At the HSE06 level, β-potassium silanide in Pnma, orthorhombic shows a calculated widest gap near the Fermi level of 3.303 eV and a calculated gap between filled and empty levels of 3.303 eV.
At the r2SCAN level, Au₅GaSn₄ in P1, triclinic shows a lattice constant a of 5.590 Å, a lattice constant b of 6.258 Å and a lattice constant c of 7.054 Å.
At the vdW-DF3-opt1 level, a (100)-oriented surface of β-strontium hafnium sulfide (slab thickness = 3.5 Å) (remark: doubtful: it includes the strain energy of another functional's geometry) shows a surface energy of 1.1 J/m².
At the PBEsol level, C-site B in CMgSbSc₂ in P2/m, monoclinic (substituted fraction x = 1/6) shows a density of states within about 0.4 eV of the Fermi level of 0.400 states/eV per atom.
According to r2SCAN+SOC, the (100) surface of Pt2AgGa2 in P4/mbm (3.7 Å film) has a calculated band gap of 0.0 eV.
According to r2SCAN+SOC, a (101̄0)-oriented surface of CaN₂Ta in R3̄m, rhombohedral (slab thickness = 5.4 Å) has a surface energy of 2.0 J/m².
According to PBEsol, FeRh2S4 in Fd-3m has a reflectance at 589 nm of 51.63 %, a refractive index at 589 nm of 3.441, an extinction coefficient at 589 nm of 2.955, a refractive index at 193 nm of 1.782 and an extinction coefficient at 193 nm of 1.828.
At the r2SCAN+D3(BJ) level, Mo-site Ta in MoO₆TeZn in P2₁2₁2, orthorhombic (substituted fraction x = 1/4) shows a net spin moment of the cell of 1 μB and a largest spin moment on one atom of 0.198 μB.
At the r2SCAN level, Cu₃Ni in P4/mmm, tetragonal shows a lattice constant a of 2.509 Å, a lattice constant c of 7.075 Å, a density of 9.296 g/cm³, a mean distance to the nearest neighbour of 2.488 Å and a shortest distance between two atoms of 2.482 Å.
According to PBEsol, Al₃Hf₂Rh in R3̄m, rhombohedral has a density of states within about 0.4 eV of the Fermi level of 0.761 states/eV per atom.
According to PBEsol, MoZn3 in Pm-3m has a volume of 14 Å³ per atom.
According to AM05, a neutral Mg vacancy (next to 4 S) in Cd₂Mg₂S₃Se in Cm, monoclinic (calculated in a cell of 32 atoms) (remark: doubtful: the moment doesn't fit the electron count, so bands are partly filled on this k-mesh) has a net spin moment of the cell of 1.674 μB and a largest spin moment on one atom of 0.293 μB.